Simulation summary

HSE gives Ta2NbAsP2 [Amm2] (remark: doubtful: it includes the strain energy of another functional's geometry) a formation energy from the elements of -1.01 eV per atom.